formula  space group  system  theory  result
cubic GeRu₃  Pm3̄m  -  HSE06 hybrid DFT  elastic stiffness constant C44 56.30 GPa; max. atomic spin moment m_s 1.337 Bohr magnetons; Poisson's ratio from the Hill-averaged bulk and shear moduli 0.426; longitudinal sound velocity v_l (polycrystalline) 5.099 km/s; polycrystalline shear wave velocity 1.830 km/s; Θ_D (elastic) 256.2 K
rhombohedral Mn₃Zn  R3̄m  -  PET-OMat-S (machine-learned potential)  elastic stiffness constant C44 61.22 GPa; Poisson's ratio from the Hill-averaged bulk and shear moduli 0.115; longitudinal sound velocity v_l (polycrystalline) 4.567 km/s; polycrystalline shear wave velocity 3.012 km/s; Θ_D (elastic) 432.8 K
Fe2CoNi  P4/mmm  on the lattice of Fe2NiPt  EAM (force field)  elastic stiffness constant C44 78.65 GPa; Poisson's ratio from the Hill-averaged bulk and shear moduli 0.356
tetragonal Fe₃Ir  P4/mmm  -  PET-OMat-S (machine-learned potential)  elastic stiffness constant C44 117.6 GPa; Poisson's ratio from the Hill-averaged bulk and shear moduli 0.295; longitudinal sound velocity v_l (polycrystalline) 5.031 km/s; polycrystalline shear wave velocity 2.714 km/s; Θ_D (elastic) 385.5 K
tetragonal AlMo₅Ti₄  P4/mmm  -  PET-OMAD-S (machine-learned potential)  elastic stiffness constant C44 12.95 GPa; Poisson's ratio from the Hill-averaged bulk and shear moduli 0.423; longitudinal sound velocity v_l (polycrystalline) 5.102 km/s; polycrystalline shear wave velocity 1.862 km/s; Θ_D (elastic) 253.7 K
Mn2Pb3Se3Te2  R-3m  -  PET-OMat-S (machine-learned potential)  elastic stiffness constant C44 28.47 GPa; Poisson's ratio from the Hill-averaged bulk and shear moduli 0.320; longitudinal sound velocity v_l (polycrystalline) 3.136 km/s; polycrystalline shear wave velocity 1.612 km/s; Θ_D (elastic) 177.7 K
tetragonal CuFeGa₂  P4/mmm  -  SevenNet-0 (machine-learned potential)  elastic stiffness constant C44 55.80 GPa; Poisson's ratio from the Hill-averaged bulk and shear moduli 0.381; longitudinal sound velocity v_l (polycrystalline) 4.307 km/s; polycrystalline shear wave velocity 1.892 km/s; Θ_D (elastic) 270.6 K
Pd8Al  I4/mmm  -  EAM (force field)  elastic stiffness constant C44 63.98 GPa; Poisson's ratio from the Hill-averaged bulk and shear moduli 0.378; longitudinal sound velocity v_l (polycrystalline) 4.626 km/s; polycrystalline shear wave velocity 2.046 km/s; Θ_D (elastic) 279.4 K